DFT results

Task: estimate the HSE06 hybrid DFT result for tetragonal ordered Mg0.5Cd0.25Hg0.25Te [I-4, no. 82] (+3% biaxial strain in the (001) plane).
Answer: a-axis length 6.696 angstrom, unit-cell parameter c 12.54 angstrom, density 5.152 g cm⁻³, mean NN distance 2.827 angstrom, shortest Mg–neighbor distance in the first coordination shell 2.815 angstrom and first-shell Mg bond distance (max.) 2.817 angstrom